ZrSn4S10 (zirconium tin sulfide) (C2/m, no. 12) / r2SCAN+D3(BJ) / hole effective mass (harmonic mean over directions) 0.680 m_e